First-principles data

At the PBEsol ΔSCF on r2SCAN+rVV10 geometries level, a surface Ti atom (bonded to 8 Si, and to C of the adsorbate; 0.1 Å above the adsorbate-free surface's top heavy atom) beside intact adsorbed BMe3 on bare C54-TiSi2(001) (coverage 0.64 per nm²) (remark: its lab check passed, but had no case like this; the thin slab distorts; the surface is metastable, as it has a lower form; its calibration, in a metal, may not carry over; a bond of the surface opens) shows a Ti 2p3/2 BE (vs. E_F, one-point calibration to experiment) of 454.08 eV.